{"formula": "CoRu3Ni4Si4", "sg": "Pm", "xc": "r2SCAN", "mean distance from Co to its 13 nearest neighbours [Å]": 2.617, "mean distance from Ru to its 13 nearest neighbours [Å]": 2.641}